DFT results

| Compound | System | Method | Remark | Bader effective charge of the reacting O atom at the reaction's saddle point [e] | Bader effective charge of the reacting Si atom at the reaction's saddle point [e] | Bader effective charge of the reacting F atom at the reaction's saddle point [e] | Bader effective charge of the reacting H atom at the reaction's saddle point [e] |
|---|---|---|---|---|---|---|---|
| α-quartz SiO2(10-10) with 7.6 vicinal silanols per nm² | etch step (*O)3Si(OH) + HF(g) → (*O)2SiF(OH) + *OH (HF breaking the Si-O back bond), 1.31 nm² cell | r2SCAN+rVV10 | charges from the smooth valence density | -1.54 | 3.24 | -0.83 | 0.70 |